When gaseous MgCl(OH) (name: chloro(hydroxo)magnesium) is calculated with binary-encounter-Bethe (BEB) theory on Hartree-Fock orbitals with an ωB97M-V threshold (remark: not checked against measurements), the total electron-impact ionization cross section at 12 eV is 0.121 Å².
When an O atom (bonded to C and Ti) of intact adsorbed Ti(OMe)4 on pristine iridium (111) substrate (at a coverage of 0.98/nm²) is calculated with r2SCAN+rVV10, the bond length O-C is 1.41 Å, the bond length O-Ti is 1.80 Å and the height above the adsorbate-free surface's top heavy atom is 3.6 Å.